[PET-MAD-S 1.6 (machine-learned potential)] cubic Au-In compound AuIn2 (#225): shear modulus (Hill average) = 15.17 GPa, Young's modulus (Hill average) = 42.14 GPa, elastic constant C11 = 79.59 GPa, elastic constant C12 = 55.10 GPa, elastic constant C44 = 17.51 GPa, Poisson's ratio (Hill average) = 0.389
[r²SCAN+D4] trigonal ordered Mg0.5Zn0.5O (#156): volume = 11.7 Å³/atom